DFT (PBEsol) gives P on the O site in alpha-aluminum(III) oxide (space group R-3c) (neutral charge state with 1 unpaired electron) a minimum principal value of the onsite force-constant tensor Φ<sub>ii</sub> of the phosphorus atom of 8.3 eV/Å², a P self-force constant in the principal direction of intermediate stiffness of 26.3 eV/Å² and a maximum principal value of the onsite force-constant tensor Φ<sub>ii</sub> of the phosphorus atom of 37.6 eV/Å². DFT (r2SCAN) gives P on N's site in β-Si3N4 (space group P63/m) (6h N site, charge +1, 1 unpaired electron) a minimum principal value of the onsite force-constant tensor Φ<sub>ii</sub> of the phosphorus atom of 2.2 eV/Å², a P self-force constant in the principal direction of intermediate stiffness of 29.9 eV/Å² and a maximum principal value of the onsite force-constant tensor Φ<sub>ii</sub> of the phosphorus atom of 34.9 eV/Å². DFT (PBEsol) predicts that P on the Zn site in IGZO (ZnInGaO<sub>4</sub>) (space group R3m) (ordered cell, defect charge +3) (remark: its small supercell probably lowers the symmetry) has a minimum principal value of the onsite force-constant tensor Φ<sub>ii</sub> of the phosphorus atom of 44.7 eV/Å², a P self-force constant in the principal direction of intermediate stiffness of 54.9 eV/Å² and a maximum principal value of the onsite force-constant tensor Φ<sub>ii</sub> of the phosphorus atom of 55.1 eV/Å². hybrid DFT (HSE06) gives P on the N site in gallium mononitride (GaN) (neutral charge state) a minimum principal value of the onsite force-constant tensor Φ<sub>ii</sub> of the phosphorus atom of 21.9 eV/Å², a P self-force constant in the principal direction of intermediate stiffness of 21.9 eV/Å² and a maximum principal value of the onsite force-constant tensor Φ<sub>ii</sub> of the phosphorus atom of 22.4 eV/Å². hybrid DFT (HSE06) predicts that P on the Ga site in gallium(III) antimonide (GaSb) (neutral charge state) (remark: rough, as its electronic state depends on the k-points; the force constants are rough) has a minimum principal value of the onsite force-constant tensor Φ<sub>ii</sub> of the phosphorus atom of 6.5 eV/Å², a P self-force constant in the principal direction of intermediate stiffness of 6.5 eV/Å² and a maximum principal value of the onsite force-constant tensor Φ<sub>ii</sub> of the phosphorus atom of 7.7 eV/Å². hybrid DFT (HSE06) gives P on the O site in zinc monoxide (ZnO) (in the q = -1 charge state) a minimum principal value of the onsite force-constant tensor Φ<sub>ii</sub> of the phosphorus atom of 16.0 eV/Å², a P self-force constant in the principal direction of intermediate stiffness of 16.4 eV/Å² and a maximum principal value of the onsite force-constant tensor Φ<sub>ii</sub> of the phosphorus atom of 16.4 eV/Å². DFT (PBEsol) gives P on the Mg site in magnesium monoxide (MgO) (in the q = +3 charge state) a P self-force constant (same in all directions) of 32.2 eV/Å². DFT (r2SCAN) gives P on the O site in bixbyite diindium trioxide (space group Ia-3) (q = +5, P displaced from the lattice site on relaxation, similar to a vacancy–interstitial complex) (remark: rough, as an atom is too loosely held to be harmonic) a minimum principal value of the onsite force-constant tensor Φ<sub>ii</sub> of the phosphorus atom of 36.4 eV/Å², a P self-force constant in the principal direction of intermediate stiffness of 38.2 eV/Å² and a maximum principal value of the onsite force-constant tensor Φ<sub>ii</sub> of the phosphorus atom of 41.2 eV/Å². DFT (r2SCAN) gives P on the B site in cubic boron monoarsenide (space group F-43m) (neutral charge state) (remark: rough, as its electronic state depends on the k-points) a minimum principal value of the onsite force-constant tensor Φ<sub>ii</sub> of the phosphorus atom of 12.7 eV/Å², a P self-force constant in the principal direction of intermediate stiffness of 12.7 eV/Å² and a maximum principal value of the onsite force-constant tensor Φ<sub>ii</sub> of the phosphorus atom of 14.0 eV/Å². DFT (PBEsol) gives P on As's site in zinc-blende GaAs (space group F-43m) (neutral) a P self-force constant (same in all directions) of 11.2 eV/Å². DFT (PBEsol) predicts that P on the N site in aluminium nitride (AlN) (neutral charge state) has a minimum principal value of the onsite force-constant tensor Φ<sub>ii</sub> of the phosphorus atom of 20.8 eV/Å², a P self-force constant in the principal direction of intermediate stiffness of 21.9 eV/Å² and a maximum principal value of the onsite force-constant tensor Φ<sub>ii</sub> of the phosphorus atom of 21.9 eV/Å². DFT (PBEsol) predicts that P on the Al site in aluminium arsenide (AlAs) (neutral charge state) (remark: from a small supercell, whose images affect the defect strongly; the force constants are rough) has a P self-force constant (same in all directions) of 7.5 eV/Å². DFT (r2SCAN) gives P on the Ga site in β-gallium sesquioxide (Ga tetrahedral site, q = +2) a minimum principal value of the onsite force-constant tensor Φ<sub>ii</sub> of the phosphorus atom of 53.0 eV/Å², a P self-force constant in the principal direction of intermediate stiffness of 57.8 eV/Å² and a maximum principal value of the onsite force-constant tensor Φ<sub>ii</sub> of the phosphorus atom of 60.6 eV/Å². DFT (r2SCAN) gives interstitial P in 4H-SiC (space group P63mc) (4H polytype, charge +3) a minimum principal value of the onsite force-constant tensor Φ<sub>ii</sub> of the phosphorus atom of 22.0 eV/Å², a P self-force constant in the principal direction of intermediate stiffness of 26.3 eV/Å² and a maximum principal value of the onsite force-constant tensor Φ<sub>ii</sub> of the phosphorus atom of 26.3 eV/Å². hybrid DFT (HSE06) gives P on the Hf site in monoclinic hafnium(IV) oxide (space group P2<sub>1</sub>/c) (charge state -1, P relaxed off-center) a minimum principal value of the onsite force-constant tensor Φ<sub>ii</sub> of the phosphorus atom of 24.1 eV/Å², a P self-force constant in the principal direction of intermediate stiffness of 29.7 eV/Å² and a maximum principal value of the onsite force-constant tensor Φ<sub>ii</sub> of the phosphorus atom of 32.9 eV/Å². hybrid DFT (HSE06) gives P in an interstitial position in zincblende boron nitride (in the q = +3 charge state) (remark: from a small supercell, whose images affect the defect strongly) a minimum principal value of the onsite force-constant tensor Φ<sub>ii</sub> of the phosphorus atom of 44.2 eV/Å², a P self-force constant in the principal direction of intermediate stiffness of 55.5 eV/Å² and a maximum principal value of the onsite force-constant tensor Φ<sub>ii</sub> of the phosphorus atom of 55.5 eV/Å².